Computed values

At the HSE06 level, a complex of vanadium replacing silicon and sulfur replacing carbon in 4H-SiC [P6₃mc] (4H polytype, charge 0, spin 3/2, on the quasi-cubic site of C and the quasi-cubic site of Si, about Cs symmetry, nucleus: Si with 4 C at 1.83 to 1.93 Å, 2.68 Å from the atom with the most spin) shows a N↑ − N↓ in the atom's Voronoi cell of 0.032 electrons, a site-projected net spin of s character (PAW sphere) of 0.002 electrons, a local p-channel spin population (PAW-sphere projection) of 0.002 electrons and an integrated d spin density inside the atomic PAW sphere of 0.009 electrons.

According to r2SCAN on HSE06 geometries, the nitrogen–nitrogen complex (N(O)–N(O)) in ferroelectric orthorhombic HfO₂ (charge +3, spin 1/2, on the O site with 3 Hf at a mean 2.10 Å and the O site with 4 Hf at a mean 2.18 Å, about C1 symmetry, nucleus: Hf with 5 O at 1.96 to 2.16 Å and 2 N at 2.24 to 2.40 Å, 2.4 Å from the atom with the most spin) (remark: the electron may be partly the host's own) has a N↑ − N↓ in the atom's Voronoi cell of 0.053 electrons.